CaFeCoC$_{2}$ (space group I$\bar{4}$m2, tetragonal), Sr$_\text{Ca}$ defect, substituted fraction x = 1/5 by DFT-PBEsol => substitutional energy 0.29 eV